DFT results

compound, symmetry, functional, energy of mixing from LiCl and AgCl in the Fm-3m structure [meV/atom]
cubic lithium silver chloride Li₃AgCl₄, "Pm3̄m, no. 221", MACE-MPA-0+D3(BJ) (machine-learned potential), 38.78